DFT (r2SCAN) run on single germanium vacancy near the boundary between SiO2 and (110) Si0.75Ge0.25 pseudomorphically strained to silicon, 2.9 Å deep in Si0.75Ge0.25 from interface 1, site coordinated by 1 Ge and 3 Si (remark: one site in one model; not converged with the cell's size; the same calculation in HSE06 missed its lab check) finished: effective correlation energy U_eff at charge state -1 = 0.27 eV